Computed values

Crystal, Symmetry, System, Theory, Remark, Result
H2O adsorbed on Mo(110) precovered with 8.9 Cl per nm², -, 1.12 nm² cell, rev-vdW-DF2, -, d_O–H of the adsorbed species 0.97 Å
cubic O3Y2, #206, "hydrogen interstitial adjacent to the oxygen self-interstitial, charge 0, spin 1/2, about C1 symmetry, nucleus: Y with 7 O at 2.25 to 2.38 Å, 2.26 Å from the atom with the most spin", r2SCAN on HSE06 geometries, this charge is never the stable one, Voronoi atomic spin population ρ -0.007 electrons